We ran r2SCAN-D4//ωB97X-D3(BJ) on the gas-phase reaction Si(CH3)3(OCH3) + cyclo[OSiH2OSiH2OSiH2] → Si(CH3)3(OSiH2OSiH2OSiH2OCH3) (second reactant: a molecular model of a siloxane ring of three Si; surface modeled: silica) (remark: not checked against measurements) and found that its enthalpy of reaction at 298 K is -43.7 kJ/mol. When the gas-phase protolysis Rh(cod)Cp + N2H4 → Rh(NH2NH)(cod) + CpH (cod: 1,5-cyclooctadiene) is calculated with r2SCAN-D4//ωB97X-D3(BJ) (remark: the same calculation in ωB97M-V missed its lab check on transition metals' reaction enthalpies), the enthalpy of reaction at 298 K is 115.7 kJ/mol. When the gas-phase reaction Mn(EtCp)2 + HF → Mn(EtCp)F + EtCpH is calculated with ωB97M(2)//PBE0-D3(BJ) (remark: not checked against measurements; the functionals disagree widely; far from the other functionals; a ground state's spin is unsure), the reaction enthalpy at 298 K is 103.7 kJ/mol. When the gas-phase reaction Ru(C2H5)Cp(CO)2 + SiCl(OSiH3)3 → RuCpCl(CO)2 + Si(OSiH3)3(CH2CH3) (second reactant: a molecular model of a chloride; surface modeled: silica) is calculated with PBE0-D3(BJ)//ωB97X-D3(BJ) (remark: not checked against measurements), the enthalpy of reaction at 298 K is 0.0 kJ/mol. We ran PBE0-D3(BJ) on the gas-phase reaction PH2(vinyl) → PH3 + C2H2 (remark: not checked against measurements) and found that its reaction enthalpy at 298 K is 172.1 kJ/mol and its entropy of reaction, ΔS_rxn (T = 298 K, P = 1 bar) is 129 J/(mol K). When the gas-phase reaction Al(iPr-amd)Cl2 → Al(iPr-amd)Cl + Cl (iPr-amd: N,N'-diisopropylacetamidinate) is calculated with ωB97M-V//PBE0-D3(BJ) in PySCF (remark: not checked against measurements), the reaction enthalpy at 298 K is 535.4 kJ/mol. When the gas-phase reaction Ta((CH3)3CN)(N(CH3)2)3 → Ta((CH3)3CN)(CH3NCH2)(N(CH3)2) + HN(CH3)2 is calculated with PBE0-D3(BJ) (remark: not checked against measurements), the reaction enthalpy at 298 K is 263.4 kJ/mol and the ΔS_reaction (T = 298 K, P = 1 bar) is 185 J/(mol K). When the gas-phase reaction HfCl4 + SiH(OSiH3)3 → HfHCl3 + SiCl(OSiH3)3 (second reactant: a molecular model of a hydride; surface modeled: silica) is calculated with ωB97M-V//ωB97X-D3(BJ) (remark: not checked against measurements), the enthalpy of reaction at 298 K is 89.6 kJ/mol, the reaction Gibbs energy ΔrG at 100 °C and 1 bar is 77.7 kJ/mol, the reaction Gibbs energy ΔrG at 200 °C and 1 bar is 74.9 kJ/mol, the reaction Gibbs energy ΔrG at 300 °C and 1 bar is 72.2 kJ/mol and the reaction Gibbs energy ΔrG at 400 °C and 1 bar is 69.4 kJ/mol. We ran PBE0-D3(BJ)//ωB97X-D3(BJ) on the homogeneous gas-phase silylation step AlCl3 + SiH4 → Al(SiH3)Cl2 + HCl (remark: not checked against measurements) and found that its enthalpy of reaction at 298 K is 128.1 kJ/mol. We ran r2SCAN+rVV10//PBE0-D3(BJ) on the gas-phase reaction CH3NHCCH → CH3NCCH + H (remark: not checked against measurements) and found that its reaction enthalpy at 298 K is 314.2 kJ/mol. We ran ωB97M-V//PBE0-D3(BJ) on the gas-phase reaction GeCl3(NMe2) → GeHCl3 + MeN=CH2 (remark: not checked against measurements) and found that its reaction enthalpy at 298 K is 117.6 kJ/mol, its Gibbs free energy of reaction at 298 K and 1 bar is 69 kJ/mol, its Gibbs free energy of reaction at 500 K and 1 bar is 34 kJ/mol and its Gibbs free energy of reaction at 700 K and 1 bar is -1 kJ/mol. When the metathesis reaction MoCl5 + AlH(CH3)2 → MoHCl4 + Al(CH3)2Cl in the gas phase is calculated with PW6B95-D3(BJ)//ωB97X-D3(BJ) (remark: not checked against measurements), the enthalpy of reaction at 298 K is -111.7 kJ/mol.